r2SCAN ΔSCF gives an O atom (neighbours Ga at 1.86 Å (which has 4 O), Ga at 1.95 Å (4 O), In at 2.05 Å (5 O)) in underdense amorphous InGaZnO$_4$ of density 4.75 g/cm³ (quenched structure 1, no defects) (remark: not checked against measurements; a learned potential made the glass) an O 1s core-level shift (CLS) from the mean O binding energy in the pristine film of 0.62 eV.